Calculated properties

orthorhombic ordered InP0.6Sb0.4 (Imm2, No. 44); GGA-PBEsol; G_VRH: 26.50 GPa; E_Hill: 68.44 GPa; Poisson's ratio (Voigt–Reuss–Hill average): 0.291; empirically estimated Vickers hardness: 4.001 GPa; vL (polycrystal): 4.136 km/s; isotropic aggregate VS: 2.244 km/s
monoclinic Al6PSb3As2 (Pm, No. 6); PET-OMat-S (machine-learned potential); G_VRH: 33.06 GPa; E_Hill: 83.45 GPa; maximum zone-centre vibrational frequency of the computational cell: 376.7 cm^-1; ΔE_mix vs. Pm Al6PAs5 and Pm Al6PSb5: 21.80 meV/atom; Poisson's ratio (Voigt–Reuss–Hill average): 0.262; empirically estimated Vickers hardness: 4.992 GPa
Ca2SnPBr3 (P4/mmm); MACE-MPA-0 (machine-learned potential); G_VRH: 15.56 GPa; E_Hill: 40.24 GPa; c11: 69.12 GPa; c12: 13.56 GPa; c13: 14.24 GPa; c33: 69.61 GPa
InGaS2 (P3m1); MACE-MPA-0+D3(BJ) (machine-learned potential); G_VRH: 19.43 GPa; E_Hill: 47.81 GPa; c11: 80.36 GPa; c12: 26.78 GPa; c13: 0.87 GPa; c33: 58.66 GPa
monoclinic tantalum niobium carbide (TaNbC) (Cm, No. 8); PET-OMAD-S (machine-learned potential); G_VRH: 121.5 GPa; E_Hill: 312.9 GPa; Poisson's ratio (Voigt–Reuss–Hill average): 0.288
cubic ordered Ta0.5Nb0.5 (Pm-3m, No. 221); MACE-MPA-0 (machine-learned potential); G_VRH: 20.13 GPa; E_Hill: 58.16 GPa; ΔH_mix from the Im-3m end members Nb and Ta: -3.787 meV/atom; Poisson's ratio (Voigt–Reuss–Hill average): 0.444; vL (polycrystal): 4.016 km/s; isotropic aggregate VS: 1.272 km/s
ScInO3 (R3c); r2SCAN meta-GGA; G_VRH: 76.12 GPa; E_Hill: 200.4 GPa; maximum zone-centre vibrational frequency of the computational cell: 637.4 cm^-1; ΔE_mix vs. R-3c In2O3 and R-3c Sc2O3: 18.69 meV/atom; Poisson's ratio (Voigt–Reuss–Hill average): 0.317; vL (polycrystal): 7.090 km/s
trigonal magnesium zinc oxide (MgZn5O6) (P31m, No. 157); rigid-ion Morse (force field); G_VRH: 37.51 GPa; E_Hill: 103.6 GPa; c11: 205.3 GPa; c12: 135.4 GPa; c13: 117.5 GPa; c33: 167.3 GPa
tetragonal lithium manganese arsenate (I-4, No. 82); GGA-PBE; G_VRH: 17.46 GPa; E_Hill: 46.95 GPa; c11: 65.36 GPa; c12: 39.00 GPa; c13: 45.44 GPa; c33: 63.48 GPa
rhombohedral cobalt palladium silicide (Co3PdSi4) (R3, No. 146); SevenNet-l3i5 (machine-learned potential); G_VRH: 50.84 GPa; E_Hill: 141.4 GPa; c11: 295.5 GPa; c12: 175.6 GPa; c13: 180.0 GPa; c33: 284.6 GPa
hexagonal Ti3Co3SiGe2 (P-6, No. 174); PET-OMat-S (machine-learned potential); G_VRH: 80.13 GPa; E_Hill: 207.4 GPa; maximum zone-centre vibrational frequency of the computational cell: 404.9 cm^-1; ΔE_mix vs. P31m TiCoGe and P31m TiCoSi: 3.800 meV/atom; Poisson's ratio (Voigt–Reuss–Hill average): 0.294; vL (polycrystal): 6.387 km/s
orthorhombic ordered Ba0.5Sr0.5Hf0.5Ti0.5O3 (Pmmm, No. 47); GGA-PBE; G_VRH: 100.9 GPa; E_Hill: 250.8 GPa; maximum zone-centre vibrational frequency of the computational cell: 761.5 cm^-1; Poisson's ratio (Voigt–Reuss–Hill average): 0.243; vL (polycrystal): 6.655 km/s; isotropic aggregate VS: 3.876 km/s
trigonal Ga2CO (P3m1, No. 156); MACE-MPA-0 (machine-learned potential); G_VRH: 50.01 GPa; E_Hill: 131.2 GPa; c11: 190.3 GPa; c12: 87.69 GPa; c13: 69.42 GPa; c33: 214.6 GPa
tetragonal lutetium bismuth vanadium oxide (LuBiV2O8) (I-4, No. 82); PET-OMat-S (machine-learned potential); G_VRH: 52.21 GPa; E_Hill: 139.1 GPa; maximum zone-centre vibrational frequency of the computational cell: 794.6 cm^-1; ΔE_mix vs. I41/a LuVO4 and I41/a BiVO4: 8.767 meV/atom; Poisson's ratio (Voigt–Reuss–Hill average): 0.332; vL (polycrystal): 5.497 km/s
zinc-blende cadmium(II) telluride (F-43m, No. 216); MACE-MPA-0 (machine-learned potential); G_VRH: 11.81 GPa; E_Hill: 31.65 GPa; c11: 41.64 GPa; c12: 28.63 GPa; c44: 17.60 GPa; Poisson's ratio (Voigt–Reuss–Hill average): 0.340 [experiment: shear modulus 14.2 GPa, Young's modulus 36.52 GPa (cubic), C11 53.5 GPa (cubic), C12 36.8 GPa (cubic, single crystal), C44 19.94 GPa (zincblende, 298 K), Poisson's ratio 0.4]
monoclinic In3AsP2 (Cc, No. 9); PET-OMat-S (machine-learned potential); G_VRH: 29.74 GPa; E_Hill: 75.40 GPa; maximum zone-centre vibrational frequency of the computational cell: 311.6 cm^-1; Poisson's ratio (Voigt–Reuss–Hill average): 0.268; empirically estimated Vickers hardness: 4.491 GPa; vL (polycrystal): 4.396 km/s
cubic tin lead sulfide (Sn3PbS4) (Pm-3m, No. 221); r2SCAN meta-GGA; G_VRH: 32.13 GPa; E_Hill: 81.60 GPa; c11: 141.1 GPa; c12: 18.05 GPa; c44: 20.15 GPa; Poisson's ratio (Voigt–Reuss–Hill average): 0.270
rhombohedral ordered CdSn0.5Si0.5O3 (R3, No. 146); MACE-MPA-0 (machine-learned potential); G_VRH: 58.42 GPa; E_Hill: 156.4 GPa; maximum zone-centre vibrational frequency of the computational cell: 687.1 cm^-1; ΔE_mix vs. R32 CdSnO3 and R32 CdSiO3: -11.83 meV/atom; Poisson's ratio (Voigt–Reuss–Hill average): 0.339; vL (polycrystal): 6.039 km/s
tetragonal scandium orthotantalate (I41md, No. 109); MACE-MPA-0 (machine-learned potential); G_VRH: 87.17 GPa; E_Hill: 227.1 GPa; c11: 391.3 GPa; c12: 25.07 GPa; c13: 125.6 GPa; c33: 410.9 GPa
tetragonal ordered AgIn0.5Ga0.5Te2 (I-4, No. 82); WC; G_VRH: 15.11 GPa; E_Hill: 40.98 GPa; Poisson's ratio (Voigt–Reuss–Hill average): 0.356; vL (polycrystal): 3.393 km/s; isotropic aggregate VS: 1.603 km/s; ΘD (elastic): 168.9 K
monoclinic tantalum niobium telluride (Ta2NbTe6) (C2/m, No. 12); PET-MAD-S 1.6 (machine-learned potential); G_VRH: 15.40 GPa; E_Hill: 38.26 GPa
BaCd3O4 (Pm-3m); MACE-MPA-0 (machine-learned potential); G_VRH: 48.31 GPa; E_Hill: 126.2 GPa; Poisson's ratio (Voigt–Reuss–Hill average): 0.306; vL (polycrystal): 4.954 km/s; isotropic aggregate VS: 2.617 km/s; ΘD (elastic): 346.8 K
rhombohedral ordered Cd0.5Zn0.5Sn0.25Ge0.75O3 (R3, No. 146); MACE-MPA-0 (machine-learned potential); G_VRH: 32.08 GPa; E_Hill: 85.44 GPa; c11: 246.5 GPa; c12: 105.8 GPa; c13: 20.35 GPa; c33: 96.01 GPa
monoclinic platinum palladium telluride (PtPdTe4) (P21/c, No. 14); GGA-PBEsol (remark: doubtful); G_VRH: 29.01 GPa; E_Hill: 79.24 GPa; Poisson's ratio (Voigt–Reuss–Hill average): 0.366; vL (polycrystal): 3.810 km/s; isotropic aggregate VS: 1.752 km/s; ΘD (elastic): 204.4 K